Compound  Symmetry  System  Theory  Remark  Result
titanium silicide TiSi2  Cmcm  V_Ti defect  PBEsol + dilute-defect thermodynamics with r²SCAN vibrations  the same calculation in r2SCAN missed its lab check on diffusion in compounds  log10 c_eq (per lattice site) at 400 °C, stoichiometric composition -7.9; base-10 logarithm of the equilibrium number of defects per lattice site at 400 °C in off-stoichiometric material with 0.2 at.% excess silicon -2.5; base-10 logarithm of the equilibrium number of defects per lattice site at 400 °C in off-stoichiometric material with 0.2 at.% excess titanium -16.4
tungsten silicide W5Si3  I4/mcm  Si_W defect, on the 16-fold Wyckoff site (m..)  r²SCAN + dilute-defect thermodynamics with r²SCAN vibrations  not checked against measurements  log10 c_eq (per lattice site) at 400 °C, stoichiometric composition -15.4; base-10 logarithm of the equilibrium number of defects per lattice site at 400 °C in off-stoichiometric material with 0.2 at.% excess silicon -9.3; base-10 logarithm of the equilibrium number of defects per lattice site at 400 °C in off-stoichiometric material with 0.2 at.% excess tungsten -17.7
intermetallic Ni5Al3  Cmmm  Al_i defect, ~⟨100⟩ Al-Ni dumbbell interstitial on the Ni sublattice, b > a  r²SCAN + dilute-defect thermodynamics with r²SCAN vibrations  not checked against measurements  log10 c_eq (per lattice site) at 400 °C, stoichiometric composition -31.4; base-10 logarithm of the equilibrium number of defects per lattice site at 400 °C in off-stoichiometric material with 0.2 at.% excess aluminum -30.6; base-10 logarithm of the equilibrium number of defects per lattice site at 400 °C in off-stoichiometric material with 0.2 at.% excess nickel -32.2
palladium silicide Pd2Si  P-62m  V_Pd defect, 3-fold Wyckoff position with m2m site symmetry, lowest form of this kind found  RPBE + dilute-defect thermodynamics with r²SCAN vibrations  the same calculation in r2SCAN missed its lab check on diffusion in compounds; the vibrations may not be converged with the k-points; the crystal distorts easily, so it may depend on the cell; may be far off, as the crystal is nearly unstable  log10 c_eq (per lattice site) at 400 °C, stoichiometric composition -8.1; base-10 logarithm of the equilibrium number of defects per lattice site at 400 °C in off-stoichiometric material with 0.2 at.% excess palladium -10.7; base-10 logarithm of the equilibrium number of defects per lattice site at 400 °C in off-stoichiometric material with 0.2 at.% excess silicon -5.1
NiSi  Pnma  Si on Ni's site  RPBE + dilute-defect thermodynamics with r²SCAN vibrations  not checked against measurements  log10 c_eq (per lattice site) at 400 °C, stoichiometric composition -13.4; base-10 logarithm of the equilibrium number of defects per lattice site at 400 °C in off-stoichiometric material with 0.2 at.% excess nickel -22.7; base-10 logarithm of the equilibrium number of defects per lattice site at 400 °C in off-stoichiometric material with 0.2 at.% excess silicon -2.8
ZrSi2  Cmcm  Zr vacancy  RPBE + dilute-defect thermodynamics with r²SCAN vibrations  the same calculation in r2SCAN missed its lab check on diffusion in compounds  log10 c_eq (per lattice site) at 400 °C, stoichiometric composition -7.7; base-10 logarithm of the equilibrium number of defects per lattice site at 400 °C in off-stoichiometric material with 0.2 at.% excess silicon -2.6; base-10 logarithm of the equilibrium number of defects per lattice site at 400 °C in off-stoichiometric material with 0.2 at.% excess zirconium -17.9
hafnium silicide HfSi2  Cmcm  Si_i defect, lowest-energy non-dumbbell interstitial found, in an open site  r²SCAN + dilute-defect thermodynamics with r²SCAN vibrations  not checked against measurements  log10 c_eq (per lattice site) at 400 °C, stoichiometric composition -24.5; base-10 logarithm of the equilibrium number of defects per lattice site at 400 °C in off-stoichiometric material with 0.2 at.% excess hafnium -27.4; base-10 logarithm of the equilibrium number of defects per lattice site at 400 °C in off-stoichiometric material with 0.2 at.% excess silicon -23.0
intermetallic Al4Ca  I4/mmm  Ca_Al defect, site symmetry 4mm, multiplicity 4  r²SCAN + dilute-defect thermodynamics with r²SCAN vibrations  not checked against measurements  log10 c_eq (per lattice site) at 400 °C, stoichiometric composition -24.1; base-10 logarithm of the equilibrium number of defects per lattice site at 400 °C in off-stoichiometric material with 0.2 at.% excess aluminum -28.3; base-10 logarithm of the equilibrium number of defects per lattice site at 400 °C in off-stoichiometric material with 0.2 at.% excess calcium -7.8
intermetallic Al8Mo3  C2/m  Mo_i defect, interstitial void site, not a split interstitial, lowest-energy configuration found, cell setting with β = 101°  RPBE + dilute-defect thermodynamics with r²SCAN vibrations  not checked against measurements  log10 c_eq (per lattice site) at 400 °C, stoichiometric composition -35.9; base-10 logarithm of the equilibrium number of defects per lattice site at 400 °C in off-stoichiometric material with 0.2 at.% excess aluminum -43.0; base-10 logarithm of the equilibrium number of defects per lattice site at 400 °C in off-stoichiometric material with 0.2 at.% excess molybdenum -29.6
titanium silicide TiSi  Pnma  Si_i defect, lowest-energy non-dumbbell interstitial found, in an open site  PBEsol + dilute-defect thermodynamics with r²SCAN vibrations  not checked against measurements  log10 c_eq (per lattice site) at 400 °C, stoichiometric composition -29.0; base-10 logarithm of the equilibrium number of defects per lattice site at 400 °C in off-stoichiometric material with 0.2 at.% excess silicon -19.1; base-10 logarithm of the equilibrium number of defects per lattice site at 400 °C in off-stoichiometric material with 0.2 at.% excess titanium -39.3
intermetallic Al3Zr  I4/mmm  Zr substituting for Al and paired with an Al self-interstitial, lowest-energy configuration found, D0_23 structure  PBEsol + dilute-defect thermodynamics with r²SCAN vibrations  not checked against measurements  log10 c_eq (per lattice site) at 400 °C, stoichiometric composition -26.3; base-10 logarithm of the equilibrium number of defects per lattice site at 400 °C in off-stoichiometric material with 0.2 at.% excess aluminum -33.9; base-10 logarithm of the equilibrium number of defects per lattice site at 400 °C in off-stoichiometric material with 0.2 at.% excess zirconium -19.6
intermetallic Al3Li  Pm-3m  V_Li defect  r²SCAN + dilute-defect thermodynamics with r²SCAN vibrations  this method missed its lab check on diffusion in compounds  log10 c_eq (per lattice site) at 400 °C, stoichiometric composition -5.1; base-10 logarithm of the equilibrium number of defects per lattice site at 400 °C in off-stoichiometric material with 0.2 at.% excess aluminum -5.0; base-10 logarithm of the equilibrium number of defects per lattice site at 400 °C in off-stoichiometric material with 0.2 at.% excess lithium -5.1
intermetallic Al2Y  Fd-3m  Al_i defect, lowest-energy non-dumbbell interstitial found, in an open site  r²SCAN + dilute-defect thermodynamics with r²SCAN vibrations  not checked against measurements  log10 c_eq (per lattice site) at 400 °C, stoichiometric composition -26.8; base-10 logarithm of the equilibrium number of defects per lattice site at 400 °C in off-stoichiometric material with 0.2 at.% excess aluminum -23.5; base-10 logarithm of the equilibrium number of defects per lattice site at 400 °C in off-stoichiometric material with 0.2 at.% excess yttrium -30.3
intermetallic Zr4Al3  P6/mmm  Al_i defect, Al interstitial in a split configuration with the Zr atom at a Zr site, Al-Zr axis ≈ ⟨120⟩  RPBE + dilute-defect thermodynamics with r²SCAN vibrations  not checked against measurements  log10 c_eq (per lattice site) at 400 °C, stoichiometric composition -26.7; base-10 logarithm of the equilibrium number of defects per lattice site at 400 °C in off-stoichiometric material with 0.2 at.% excess aluminum -22.8; base-10 logarithm of the equilibrium number of defects per lattice site at 400 °C in off-stoichiometric material with 0.2 at.% excess zirconium -30.7
intermetallic AuAl2  Fm-3m  V_Al defect  RPBE + dilute-defect thermodynamics with r²SCAN vibrations  the same calculation in r2SCAN missed its lab check on diffusion in compounds  log10 c_eq (per lattice site) at 400 °C, stoichiometric composition -8.5; base-10 logarithm of the equilibrium number of defects per lattice site at 400 °C in off-stoichiometric material with 0.2 at.% excess aluminum -10.3; base-10 logarithm of the equilibrium number of defects per lattice site at 400 °C in off-stoichiometric material with 0.2 at.% excess gold -6.6
CuAl2  I4/mcm  Al on Cu's site  PBEsol + dilute-defect thermodynamics with r²SCAN vibrations  not checked against measurements  log10 c_eq (per lattice site) at 400 °C, stoichiometric composition -4.8; base-10 logarithm of the equilibrium number of defects per lattice site at 400 °C in off-stoichiometric material with 0.2 at.% excess aluminum -2.7; base-10 logarithm of the equilibrium number of defects per lattice site at 400 °C in off-stoichiometric material with 0.2 at.% excess copper -6.8
vanadium silicide VSi2  P6222  Va_Si defect  RPBE + dilute-defect thermodynamics with r²SCAN vibrations  the same calculation in r2SCAN missed its lab check on diffusion in compounds  log10 c_eq (per lattice site) at 400 °C, stoichiometric composition -13.5; base-10 logarithm of the equilibrium number of defects per lattice site at 400 °C in off-stoichiometric material with 0.2 at.% excess silicon -18.8; base-10 logarithm of the equilibrium number of defects per lattice site at 400 °C in off-stoichiometric material with 0.2 at.% excess vanadium -9.8
intermetallic Al5Mo  R-3c  V_Al defect, multiplicity-18 lattice site with local symmetry .2  r²SCAN + dilute-defect thermodynamics with r²SCAN vibrations  this method missed its lab check on diffusion in compounds  log10 c_eq (per lattice site) at 400 °C, stoichiometric composition -6.5; base-10 logarithm of the equilibrium number of defects per lattice site at 400 °C in off-stoichiometric material with 0.2 at.% excess aluminum -7.3; base-10 logarithm of the equilibrium number of defects per lattice site at 400 °C in off-stoichiometric material with 0.2 at.% excess molybdenum -4.3
Ru2Si  Pnma  interstitial Ru, Ru-Ru dumbbell on Ru's site, oriented about ⟨010⟩  PBEsol + dilute-defect thermodynamics with r²SCAN vibrations  not checked against measurements  log10 c_eq (per lattice site) at 400 °C, stoichiometric composition -30.5; base-10 logarithm of the equilibrium number of defects per lattice site at 400 °C in off-stoichiometric material with 0.2 at.% excess ruthenium -29.0; base-10 logarithm of the equilibrium number of defects per lattice site at 400 °C in off-stoichiometric material with 0.2 at.% excess silicon -32.1
intermetallic Al3Nb  I4/mmm  Al_i defect, aluminum split-interstitial pair centered on an aluminum lattice site, approx. ⟨001⟩-oriented, Strukturbericht D0_22  PBEsol + dilute-defect thermodynamics with r²SCAN vibrations  not checked against measurements  log10 c_eq (per lattice site) at 400 °C, stoichiometric composition -26.7; base-10 logarithm of the equilibrium number of defects per lattice site at 400 °C in off-stoichiometric material with 0.2 at.% excess aluminum -23.4; base-10 logarithm of the equilibrium number of defects per lattice site at 400 °C in off-stoichiometric material with 0.2 at.% excess niobium -29.2
niobium silicide NbSi2  P6222  V_Nb defect  RPBE + dilute-defect thermodynamics with r²SCAN vibrations  the same calculation in r2SCAN missed its lab check on diffusion in compounds  log10 c_eq (per lattice site) at 400 °C, stoichiometric composition -16.0; base-10 logarithm of the equilibrium number of defects per lattice site at 400 °C in off-stoichiometric material with 0.2 at.% excess niobium -29.2; base-10 logarithm of the equilibrium number of defects per lattice site at 400 °C in off-stoichiometric material with 0.2 at.% excess silicon -3.6
Al3Ta  I4/mmm  Al on Ta's site, D022 structure  r²SCAN + dilute-defect thermodynamics with r²SCAN vibrations  not checked against measurements  log10 c_eq (per lattice site) at 400 °C, stoichiometric composition -16.8; base-10 logarithm of the equilibrium number of defects per lattice site at 400 °C in off-stoichiometric material with 0.2 at.% excess aluminum -6.9; base-10 logarithm of the equilibrium number of defects per lattice site at 400 °C in off-stoichiometric material with 0.2 at.% excess tantalum -24.2
ZrSi  Cmcm  Zr on Si's site paired with interstitial Si, lowest such form found  PBEsol + dilute-defect thermodynamics with r²SCAN vibrations  not checked against measurements  log10 c_eq (per lattice site) at 400 °C, stoichiometric composition -55.6; base-10 logarithm of the equilibrium number of defects per lattice site at 400 °C in off-stoichiometric material with 0.2 at.% excess silicon -64.3; base-10 logarithm of the equilibrium number of defects per lattice site at 400 °C in off-stoichiometric material with 0.2 at.% excess zirconium -40.2
intermetallic PtAl2  Fm-3m  V_Al defect  RPBE + dilute-defect thermodynamics with r²SCAN vibrations  the same calculation in r2SCAN missed its lab check on diffusion in compounds  log10 c_eq (per lattice site) at 400 °C, stoichiometric composition -13.1; base-10 logarithm of the equilibrium number of defects per lattice site at 400 °C in off-stoichiometric material with 0.2 at.% excess aluminum -15.3; base-10 logarithm of the equilibrium number of defects per lattice site at 400 °C in off-stoichiometric material with 0.2 at.% excess platinum -11.7